Crystal & Space group & System & Functional & Result \\
\hline
BaSrV4Mo2O16 & C2/m & - & SevenNet-0 (machine-learned potential) & volume 16.5 Å3/atom \\
(001) FeSi-type chromium monogermanide surface & - & 4.7 Å thick film & DFT-PBEsol & ⟨d_NN⟩ 2.262 Å; film thickness (nucleus to nucleus) 2.876 Å; separation of the closest pair of atoms 2.087 Å \\
Ni2Zr2Ge3 & P21/m & - & DFT-r2SCAN & a-axis length 3.947 Å; b-axis length 6.554 Å; c lattice constant 8.740 Å \\
Hf3NbAl2C2 & P3m1 & Pb_Al (next to 6 Al, 3 Hf and 3 Nb), 1 in every 8 substituted & DFT-r2SCAN & a-axis length 3.224 Å; c lattice constant 14.35 Å; average of the 12 shortest interatomic distances from the doping site 3.113 Å; relative variation of the volume per atom 1.100 % \\